Calculated properties

PBE run on Ba2 Nb2 O12 Sr1 Zr2 [R-3m, #166] finished: hole mass (harmonic mean over directions) = 1.403 m_e
revPBE run on orthorhombic tridymite (SiO2) [C2221, #20], uniaxial strain ε = +4.5% along [010] finished: hole mass (harmonic mean over directions) = 2.283 m_e
PBEsol+D3(BJ) run on Br6 K2 Se1 [Fm-3m, #225] (remark: doubtful) finished: hole mass (harmonic mean over directions) = 0.847 m_e
r2SCAN run on LuScSi2O7 [C2], +1.2% biaxial strain in the (100) plane finished: hole mass (harmonic mean over directions) = 2.930 m_e, energy relative to the unstrained cell = 2.479 meV/atom, mean in-plane stress, positive in tension = 2.782 GPa
PBE run on O6 Sc2 Sr1 Zr1 [R32, #155] finished: hole mass (harmonic mean over directions) = 0.878 m_e
WC run on O6 Si2 Sn1 [C2, #5] (remark: doubtful) finished: hole mass (harmonic mean over directions) = 3.133 m_e
PBEsol run on Cd2 S2 Se1 Zn1 [P3m1, #156] finished: hole mass (harmonic mean over directions) = 0.288 m_e
PBEsol run on Al2 As1 Ga4 P5 [Pmm2, #25], uniaxial strain ε = -1.5% along [010] finished: hole mass (harmonic mean over directions) = 0.234 m_e, energy relative to the unstrained cell = 1.916 meV/atom, uniaxial stress, positive in tension = -1.999 GPa